First-principles data

[DFT (PBEsol)] YMoC2 [P63/mmc]: DOS within ~0.2 eV of E_F = 0.405 states/eV per atom, G_VRH = 129.9 GPa, Hill Young's modulus E_H = 328.7 GPa, C11 = 398.5 GPa, C12 = 136.7 GPa, C13 = 156.3 GPa